Calculated properties

| Formula | System | Functional | Remark | Result |
|---|---|---|---|---|
| monoclinic HfO2 with a fluorinated (001) face carrying bridging fluorine at an areal density of 7.6 nm⁻² | Cl atom (bonded to Hf of the surface) of reacted SiMe3Cl (split into C3H9Si (on O) and Cl (on Hf)), coverage 0.95 per nm² | r2SCAN ΔSCF on r2SCAN+rVV10 geometries | not checked against measurements; one of several forms of this termination; the surface is metastable, as it has a lower form; other products may be lower | core-level Cl 2p3/2 binding-energy shift (relative to Cl bonded to Si in gaseous SiMe3Cl) -1.70 eV; initial-state part of the Cl 2p3/2 shift (relative to Cl bonded to Si in gaseous SiMe3Cl) -0.21 eV; final-state (screening) part of the Cl 2p3/2 shift (relative to Cl bonded to Si in gaseous SiMe3Cl) -1.49 eV |
| bare (0001)-oriented ruthenium surface | Cl atom (in Cl2Si; bonded to Si) of reacted SiH2Cl2 (split into Cl2Si (on Ru) and 2 × H (on Ru)), coverage 0.99 per nm² | RPBE ΔSCF on r2SCAN+rVV10 geometries | not checked against measurements; other products may be lower | core-level Cl 2p3/2 binding-energy shift (relative to Cl bonded to Si in gaseous SiH2Cl2, after adding the adsorbate-free surface's work function) -2.60 eV |
| bare (110)-oriented molybdenum surface | Cl atom (in ClMoO; bonded to Mo, and to Mo of the surface) of reacted MoOCl4 (split into ClMoO (on Mo) and 3 × Cl (on Mo)), coverage 0.89 per nm² | RPBE ΔSCF on r2SCAN+rVV10 geometries | not checked against measurements; other products may be lower | core-level Cl 2p3/2 binding-energy shift (relative to Cl bonded to Mo in gaseous MoOCl4, after adding the adsorbate-free surface's work function) -2.35 eV |
| bare (111)-oriented copper surface | Cl atom (in Cl4Mo; bonded to Mo, and to Cu of the surface; one of 2 alike) of the adsorbed product of the step MoCl5 → MoCl4* + Cl*, coverage 1.14 per nm² | RPBE ΔSCF on r2SCAN+rVV10 geometries | not checked against measurements; the product may have lower forms | core-level Cl 2p3/2 binding-energy shift (relative to Cl bonded to H in gaseous HCl, after adding the adsorbate-free surface's work function) -4.41 eV |
| clean (110) surface of RuAl | Cl atom (bonded to W, and to Al and 2 Ru of the surface) of intact adsorbed WCl6, coverage 1.00 per nm² | r2SCAN ΔSCF on r2SCAN+rVV10 geometries | not checked against measurements; at best metastable, as a reacted form is lower | core-level Cl 2p3/2 binding-energy shift (relative to Cl bonded to W in gaseous WCl6, after adding the adsorbate-free surface's work function) -1.53 eV; initial-state part of the Cl 2p3/2 shift (relative to Cl bonded to W in gaseous WCl6, after adding the adsorbate-free surface's work function) 0.71 eV; final-state (screening) part of the Cl 2p3/2 shift (relative to Cl bonded to W in gaseous WCl6, after adding the adsorbate-free surface's work function) -2.24 eV |
| clean (110) surface of NiAl | Cl atom (bonded to Si) of intact adsorbed SiH3Cl, coverage 1.08 per nm² | r2SCAN ΔSCF on r2SCAN+rVV10 geometries | not checked against measurements; partly dissociated, with a bond stretched by over 18%; at best metastable, as a reacted form is lower | core-level Cl 2p3/2 binding-energy shift (relative to Cl bonded to Si in gaseous SiH3Cl, after adding the adsorbate-free surface's work function) -2.41 eV; initial-state part of the Cl 2p3/2 shift (relative to Cl bonded to Si in gaseous SiH3Cl, after adding the adsorbate-free surface's work function) 0.34 eV; final-state (screening) part of the Cl 2p3/2 shift (relative to Cl bonded to Si in gaseous SiH3Cl, after adding the adsorbate-free surface's work function) -2.75 eV |
| OH/H-terminated Si(100)-(2×1) (one of each per dimer, all OH on the same side of the dimer row) | Cl atom (bonded to Al; accepting an H bond from O) of intact adsorbed AlMe2Cl, coverage 0.85 per nm² | PBEsol ΔSCF on r2SCAN+rVV10 geometries | not checked against measurements | core-level Cl 2p3/2 binding-energy shift (relative to Cl bonded to Al in gaseous AlMe2Cl) -2.20 eV |
| clean NiSi(010) (Pnma setting, b the shortest axis) | Cl atom (bonded to Si of the surface) of reacted MoOCl4 (split into Cl3MoO (on Ni and Si) and Cl (on Si)), coverage 0.89 per nm² | r2SCAN ΔSCF on r2SCAN+rVV10 geometries | not checked against measurements; the thin slab distorts; the surface is metastable, as it has a lower form; other products may be lower | core-level Cl 2p3/2 binding-energy shift (relative to Cl bonded to Mo in gaseous MoOCl4, after adding the adsorbate-free surface's work function) -2.69 eV; initial-state part of the Cl 2p3/2 shift (relative to Cl bonded to Mo in gaseous MoOCl4, after adding the adsorbate-free surface's work function) -0.80 eV; final-state (screening) part of the Cl 2p3/2 shift (relative to Cl bonded to Mo in gaseous MoOCl4, after adding the adsorbate-free surface's work function) -1.89 eV |
| OH-terminated amorphous Al2O3 (7.2 OH nm⁻²) | Cl atom (in C3H7Cl2Si; bonded to Si; one of 2 alike) of reacted Si(nPr)Cl3 (split into C3H7Cl2Si (on O) and Cl (with no bond to the surface)), coverage 0.90 per nm² | HSE06 ΔSCF on r2SCAN+rVV10 geometries | not checked against measurements; one small patch, and a learned potential made the glass; the surface is metastable, as it has a lower form; other products may be lower | core-level Cl 2p3/2 binding-energy shift (relative to Cl bonded to Si in gaseous Si(nPr)Cl3) -0.84 eV |
| α-cristobalite SiO2(101) slab with single (Q3) silanols at a coverage of 4.9 nm⁻² | Cl atom (in Cl3H3MoN2; bonded to Mo; one of 2 alike) of the adsorbed product of the step O-MoCl4* + N2H4 → O-MoCl3(NHNH2)* + HCl (earlier: MoCl5 binds at O-H and loses Cl as HCl), coverage 0.61 per nm² | PBEsol ΔSCF on r2SCAN+rVV10 geometries | not checked against measurements; the product may have lower forms | core-level Cl 2p3/2 binding-energy shift (relative to Cl bonded to H in gaseous HCl) -2.42 eV |
| bare (111)-oriented iridium surface | Cl atom (in Cl3MoO; bonded to Mo, and to Ir of the surface; Cl-Mo 2.38 Å, Cl-surface Ir 2.42 Å) of reacted MoOCl4 (split into Cl3MoO (on Ir) and Cl (on Ir)), coverage 0.98 per nm² | RPBE ΔSCF on r2SCAN+rVV10 geometries | not checked against measurements; other products may be lower | core-level Cl 2p3/2 binding-energy shift (relative to Cl bonded to Mo in gaseous MoOCl4, after adding the adsorbate-free surface's work function) -1.67 eV |
| bare (111)-oriented rhodium surface | Cl atom (bonded to 3 Rh of the surface) of reacted SiMe2Cl2 (split into C2H6ClSi (on Rh) and Cl (on Rh)), coverage 1.01 per nm² | RPBE ΔSCF on r2SCAN+rVV10 geometries | not checked against measurements; other products may be lower | core-level Cl 2p3/2 binding-energy shift (relative to Cl bonded to Si in gaseous SiMe2Cl2, after adding the adsorbate-free surface's work function) -2.05 eV |